Simulation summary

Task: estimate the r²SCAN result for the manganese molybdenum arsenide MnMoAs$_{2}$ [Pmn2$_{1}$, orthorhombic] (spin-parallel state).
Answer: net moment 0.76 μB/atom

Q: What does GGA-PBEsol give for FeNi2Au [R-3m] (-0.75% biaxial strain in the (0001) plane)?
A: The net moment is 0.96 μB/atom.